Formula  Space group  System  Theory  Remark  Result
clean molybdenum (110) surface  -  reaction iPrOH → C3H7O* + H* (by C-H scission; iPrOH = isopropanol), 1.12 nm² cell, gas at 10 Pa  transition-state theory on optB88-vdW//r²SCAN+rVV10  r2SCAN+rVV10 missed its lab check on sticking probabilities; assumes that the H is carried off; with estimated vibrations  lg(r_net / s⁻¹) per site, competing pathways excluded, T = 150 °C 4.4; lg(r_net / s⁻¹) per site, competing pathways excluded, T = 250 °C 4.0; lg(r_net / s⁻¹) per site, competing pathways excluded, T = 350 °C 3.5; lg(r_net / s⁻¹) per site, competing pathways excluded, T = 450 °C 3.1
unimolecular decomposition CoCl(CO)⁻ → Cl⁻ + Co(CO) in vacuum  -  -  ωB97M-V//ωB97X-D3(BJ)  not checked against measurements; unsure, as CCSD(T) disagrees; spin-contaminated  0 K dissociation energy 2.77 eV
La₅Ni₂Al₃  Cmcm  r2SCAN structure, axes b < c < a  HSE06  -  Sharvin conductance per unit area through the (001) plane 0.287 ×10¹⁵ S/m²; Sharvin conductance per unit area through the (100) plane 0.245 ×10¹⁵ S/m²; Sharvin conductance per unit area through the (010) plane 0.229 ×10¹⁵ S/m²; Sharvin conductance per unit area through the (110) plane 0.237 ×10¹⁵ S/m²; Sharvin conductance per unit area through the (101) plane 0.283 ×10¹⁵ S/m²; Sharvin conductance per unit area through the (011) plane 0.245 ×10¹⁵ S/m²
B-doped wurtzite AlN with B on 4.17% of cation sites  -  (0001) film at -3% biaxial strain, one quasi-random Al46B2N48 cell, uniform polarization reversal through the layered hexagonal structure  r²SCAN+rVV10  -  ferroelectric polarization Ps along c, half of the total reversal 2P_s 151.8 μC cm⁻²; mean anion displacement relative to the cations 1.268 Å; effective charge of an anion over its travel -2.90 e
AlSb (aluminium antimonide)  F4̄3m  Te_Sb at the (111) intrinsic stacking fault, charge +1  r²SCAN (VASP)  not checked against measurements; uncertain by about 0.005 eV from the potential step across the fault  dopant segregation energy at the site closest to the fault plane, taken from the side of the polar fault with the lower dopant energy, negative values meaning segregation is favored -0.011 eV
S-doped GaAs (F-43m, 6.9×10²⁰ cm⁻³, 3.12% of As sites substituted)  -  periodic array of neutral dopants, at the undoped r2SCAN lattice, no spin-orbit coupling  LAK on r²SCAN geometries  the same calculation in HSE06 missed its lab check  calculated Eg(doped) − Eg(undoped), taken between host-like band edges -0.121 eV
HF/a-Al₂O₃ (coverage 5.4 nm⁻², clean starting surface)  -  1.11 nm² cell  r²SCAN+rVV10  a rebuilt layer, which a real surface needn't reach; from a provisional projection; one patch of a glass that a learned potential made; the slab may be too thin  initial-state average ICOHP of the back bonds to O left unbroken, for surface Al that gains 1 added F neighbors -6.12 eV; mean ICOHP of remaining aluminum–oxygen back bonds after the modification at surface Al attached to 1 added F -5.81 eV
a-In₂O₃  -  O atom (of those within 4 Å) whose 1s level changes most at an O vacancy (charge +2)  r²SCAN with a full core hole  such values missed their lab check; a learned potential made the glass; some sites aren't minima in HSE06; some sites include a lasting rearrangement of the glass  arithmetic mean of the oxygen K-edge onsets of 16 sites (defined at 0.25 Mb, 1 eV spectral broadening, energy axis calibrated with the measured ZnO peak) 531.22 eV; oxygen K-edge X-ray absorption threshold, lowest of 16 sites, taken where the cross section reaches 0.25 Mb with 1 eV broadening and calibration against the measured peak of ZnO 530.61 eV; maximum O K-edge absorption onset over 16 sites (cross-section threshold 0.25 Mb, 1 eV broadening, calibrated to the measured ZnO peak) 532.05 eV; 1σ spread in the O K-edge onset energy across 16 sites 0.37 eV; O K-edge XAS onset energy averaged over the 9 sites coordinated by 3 In (at a cross section of 0.25 Mb, broadened by 1 eV, aligned to the experimental ZnO peak) 531.08 eV; O K-edge XAS onset energy averaged over the 7 sites coordinated by 4 In (at a cross section of 0.25 Mb, broadened by 1 eV, aligned to the experimental ZnO peak) 531.41 eV
a-SiC:H (42 at.% H, Si₄₀C₄₄H₆₀)  -  reaction Si-Si + HCl → Si-Cl + H-Si of one molecule with one Si-Si bond, at one 2.4 Å bond picked for a low transition state, with the attacked Si bonded to 3 C and 1 Si, and the leaving Si to 3 C and 1 Si at angles of 96°, 101° and 118° to the bond  rev-vdW-DF2 on r²SCAN+rVV10 geometries  not checked against measurements; the glass is a bond-switching model  pre-reactive complex energy relative to the separated reactants (free molecule and empty glass) -0.28 eV
the reaction TaF5* + H* → TaF4* + HF* on Si-terminated TaSi2(10-12)  -  -  optB88-vdW//rev-vdW-DF2  the same calculation in rev-vdW-DF2 missed its lab check; the barrier may be too low, as DFT didn't follow the whole path  barrier height from the separately adsorbed reactants 1.66 eV
gas-phase DEA channel C₂HCl₃ + e⁻ → CCl₂⁻ + CHCl  -  parent molecule: trichloroethylene  r²SCAN-D4//ωB97X-D3(BJ)  not checked against measurements; a ground state's spin is unsure  Eth (thermochemical, 0 K) 3.92 eV
gaseous SbH2(OEt)  -  name: ethoxodihydridoantimony  binary-encounter-Bethe (BEB) theory on Hartree-Fock orbitals with an ωB97M-V threshold  not checked against measurements  total electron-impact ionization cross section Q_ion(10 eV) 0.0457 Å²; total electron-impact ionization cross section Q_ion(12 eV) 0.502 Å²; total electron-impact ionization cross section Q_ion(15 eV) 1.77 Å²; total electron-impact ionization cross section Q_ion(20 eV) 4.40 Å²; total electron-impact ionization cross section Q_ion(30 eV) 8.23 Å²; total electron-impact ionization cross section Q_ion(50 eV) 11.2 Å²